Computed values

single Cu adatom on free-standing pristine graphene under 6% biaxial tensile strain, in its adsorbed configuration / r²SCAN+rVV10 (remark: the spin state depends on the k-mesh) / m_Hirshfeld(Cu) 0.66 μ_B / M_tot 0.99 μ_B
Cu/1T-ZrS2 monolayer with one upper-face S monovacancy (one Cu atom, no substrate), relaxed adsorption geometry, approach from above / r²SCAN+rVV10 (remark: the spin state depends on the k-mesh) / m_Hirshfeld(Cu) 0.01 μ_B / M_tot 1 μ_B